DFT-r2SCAN gives cubic Ba3 Bi1 O1 [Pm$\bar{3}$m, no. 221] ((111) in-plane biaxial strain of -1%) a theoretical band gap of 0.00 eV.